{"compound": "orthorhombic Ac3AlSe6", "space_group": "Cmc2_1", "method": "r2SCAN meta-GGA", "bulk modulus B [GPa]": 48}
{"compound": "Ca8In2O11", "space_group": "C2/m", "method": "HSE06 hybrid DFT", "calculated band gap E_g [eV]": 3.59}
{"compound": "triclinic Si5As6O25", "space_group": "P-1", "method": "r2SCAN meta-GGA", "net magnetic moment μ [μB/atom]": 0.00}
{"compound": "triclinic Ca2Mo3O8", "space_group": "P-1", "method": "r²SCAN+U", "crystal density [g/cm^3]": 4.72, "ΔE vs. competing phases [meV/atom]": 46}